Q: What does r2SCAN give for the (110) surface of MgHf4Zn5 [P4/mmm] (4.6 Å film)?
A: The surface energy per unit area is 1.66 J/m^2.

Q: What does r²SCAN+SOC give for Al substituting for Zn in La6CoZn2 [P-62m] (1 in 6)?
A: The DOS near EF (about ±0.4 eV) is 1.137 states/eV per atom.

Task: estimate the r2SCAN result for the CuCa2O2Cl2 (100) surface [I4/mmm] (7.6 Å film).
Answer: average nearest-neighbor distance 2.277 Å, distance between the top and bottom atomic planes of the slab 6.905 Å and shortest nearest-neighbor distance 1.900 Å

Task: estimate the HSE06 result for a Zr_Ti center in Cu3Au-type Pt3Ti (25% Zr).
Answer: DOS near EF (about ±0.4 eV) 0.273 states/eV per atom

Task: estimate the BEEF-vdW result for a neutral Sr_i center in SnSr2Ge2 [P4/mbm] (30-atom cell) (remark: doubtful: the cell's symmetry or starting geometry may have kept it from a lower structure).
Answer: DOS near EF (about ±0.4 eV) 0.394 states/eV per atom

Q: What does r2SCAN give for a Sn_Nb center in IrMoNbZr [F-43m] (12.5% Sn)?
A: The DOS near EF (about ±0.4 eV) is 0.312 states/eV per atom.

Q: What does r2SCAN give for a Ti_Hf center in Al2Pt4HfSc [P-6m2] (1 in 4)?
A: The unit-cell edge length a is 4.232 Å, the c is 8.677 Å, the mean distance between the dopant and its 8 nearest neighbours is 2.813 Å and the atomic volume change ΔΩ/Ω0 is -0.688 %.

Task: estimate the HSE06 result for a neutral Zn vacancy in La2CdZnAs2O2 [P-4m2] (32-atom cell).
Answer: theoretical widest gap in the density of states around EF 1.759 eV and theoretical highest occupied to lowest unoccupied eigenvalue gap 0.000 eV

Task: estimate the HSE12s result for the In5N3As2 (11-20) surface [R-3m] (3.5 Å film).
Answer: theoretical smallest direct gap 1.162 eV

Task: estimate the ωB97X result for a neutral Se vacancy in CdZn5S3Se3 [R3] (24-atom cell).
Answer: theoretical widest gap in the density of states around EF 6.692 eV and theoretical highest occupied to lowest unoccupied eigenvalue gap 6.692 eV

Q: What does r2SCAN give for Rh2AgIr4 [Amm2]?
A: The density is 17.75 g cm⁻³, the average nearest-neighbor distance is 2.676 Å, the unit-cell edge length a is 3.860 Å, the b lattice parameter is 3.855 Å, the c is 27.22 Å and the average nearest-neighbor distance around Rh (CN = 12) is 2.752 Å.

Q: What does r2SCAN give for a neutral Sb_As center (site 1 of 2) in Y6Sb2As3Te [P-1] (36-atom cell)?
A: The mean radial displacement of the defect's first coordination shell (positive outward) is 0.100 Å and the max. displacement of host atoms is 0.113 Å.

Q: What does PBEsol+DMFT give for a neutral V_Cr center in Pt3Cr [I4/mmm] (32-atom cell)?
A: The largest screened d-shell local moment in the paramagnetic phase is 3.358 μ_B and the largest instantaneous d-electron local moment is 3.658 μ_B.

Task: estimate the PBEsol result for a Rb_Ba center in TaLaBa2O6 [C2/m] (8.33% Rb) (remark: doubtful: the moment doesn't fit the electron count, so bands are partly filled on this k-mesh).
Answer: net spin magnetisation per cell 0.799 μ_B and highest spin moment of any atom 0.046 μ_B

Q: What does HSE06 give for the (10-10) surface of Co5Pd [P-3m1] (4.4 Å film) (remark: doubtful: it includes the strain energy of another functional's geometry)?
A: The surface energy per unit area is 1.75 J/m^2.

Q: What does HISS give for the CdPb2SeTe2 (11-20) surface [P3m1] (6.6 Å film)?
A: The conduction band minimum below the vacuum level is 4.09 eV.